Computed values

## orthorhombic tin copper oxide Sn3CuO4 (space group Amm2), 2D sheet, 1-layer-thick film
HSE06 hybrid DFT results
remark: doubtful
electron work function: 4.7 eV

## UCoO4 (space group Imma), Cr substituting for Co, 1 in 4
TASK results
total magnetization of the cell: 13 μ_B
maximum spin magnetic moment on a single atom: 2.950 μ_B

## monoclinic PbAt2 (space group C2/m), I on the At site (I_At), 1/24 substitution
r2SCAN+rVV10 results
substitutional energy: -0.3 eV

## orthorhombic ordered Sn0.5Ge0.5Se (space group Pmn21)
HSEsol results
theoretical width of the largest electronic gap close to EF: 0.916 eV
theoretical occupied-unoccupied gap: 0.916 eV

## tetragonal Sr2SbBr (space group I41/amd), (101) facet, film thickness 11.6 Å
r2SCAN+D4+SOC results
valence band maximum below the vacuum level: 3.0 eV

## monoclinic SnGeSSe (space group Pm), neutral S vacancy (V_S) (site 4 of 4), supercell size: 32 atoms
HSE06 hybrid DFT results
theoretical width of the largest electronic gap close to EF: 0.616 eV
theoretical occupied-unoccupied gap: 0.616 eV

## monoclinic zirconium tin selenide ZrSnSe4 (space group P21/m), 2D sheet, 2 layers thick
r2SCAN+D3(BJ) results
energy of cleavage: 0.3 J/m²

## orthorhombic ordered ZnS0.2Te0.8 (space group Imm2), (100) facet, film thickness 4.2 Å
DFT-LDA results
EA: 3.2 eV

## tetragonal intermetallic Au4Cu (space group I4/mmm), neutral antisite Au on the Cu sublattice (Au_Cu), supercell size: 25 atoms
DFT (PBEsol) results
remark: doubtful
electronic DOS in a window of about ±0.4 eV centered on the Fermi energy: 0.261 states/eV per atom

## monoclinic cobalt hafnium silicide Co2Hf3Si4 (space group C2/m), neutral Hf vacancy (V_Hf) (13-fold site), supercell size: 27 atoms
WC results
electronic DOS in a window of about ±0.4 eV centered on the Fermi energy: 0.549 states/eV per atom

## orthorhombic Sc2O2ClBr (space group Pmm2), 2D sheet, 3 layers thick
r2SCAN+D3(BJ) results
remark: doubtful
valence band maximum below the vacuum level: 7.8 eV

## Y3Pd2Zn (space group P4/mmm), Li substituting for Pd, 1 in 8
HSE06 hybrid DFT results
electronic DOS in a window of about ±0.4 eV centered on the Fermi energy: 0.547 states/eV per atom

## tetragonal copper arsenide Cu4As (space group I4/m), (100) facet, film thickness 8.7 Å
PBEsol+D3(BJ) results
electronic DOS in a window of about ±0.2 eV centered on the Fermi energy: 0.334 states/eV per atom

## rhombohedral magnesium manganese fluoride MgMn2F6 (space group R-3), (0001) facet, film thickness 5.1 Å
r2SCAN+rVV10 results
EA: 2.7 eV

## tetragonal intermetallic CePdAl3 (space group I4mm)
DFT (PBEsol) results
remark: without LO-TO splitting
highest optical phonon frequency at Γ: 359 1/cm

## hexagonal intermetallic BaNi3 (space group P63/mmc), Sr on the Ba site (Sr_Ba), 1/8 substitution
r2SCAN meta-GGA results
unit-cell edge length a: 4.078 angstrom
c: 10.58 angstrom
mean distance between the dopant and its 2 nearest neighbours: 2.828 angstrom
change in average atomic volume: -0.799 %

## orthorhombic In2Ga3P3S3 (space group Pmm2)
vdW-DF results
ΔEf: -0.5 eV atom⁻¹

## In2Ge2O7 (space group Fd-3m), P substituting for In, 1 in 8
r2SCAN+D3(BJ) results
substitutional energy: 2.7 eV

## monoclinic yttrium zinc silicide Y2Zn5Si (space group P21/m), neutral interstitial O (O_i), supercell size: 32 atoms
N12 results
electronic DOS in a window of about ±0.4 eV centered on the Fermi energy: 0.362 states/eV per atom

## monoclinic alumina (Al2O3) (space group Cm), neutral O vacancy (V_O) (2-fold site), O-rich case, periodic cell with 30 atoms
LAK results
remark: doubtful: it includes the strain energy of another functional's geometry
ΔEf: 6.0 eV

## triclinic Pb7S2Se2Te3 (space group P-1), (100) facet, film thickness 8.9 Å
HSE06 hybrid DFT results
valence band maximum below the vacuum level: 4.9 eV

## tetragonal intermetallic Ru2Al3 (space group I4/mmm), Pd on the Ru site (Pd_Ru), 1/18 substitution
r2SCAN meta-GGA results
unit-cell edge length a: 3.075 angstrom
c: 14.34 angstrom
mean distance between the dopant and its 14 nearest neighbours: 2.805 angstrom
change in average atomic volume: 0.283 %

## monoclinic lanthanum gallium nitride La2GaN3 (space group C2/c)
HSE06 hybrid DFT results
minimum interatomic distance: 1.910 angstrom

## D024 TiPd3
r2SCAN+SOC results
electronic DOS in a window of about ±0.4 eV centered on the Fermi energy: 0.435 states/eV per atom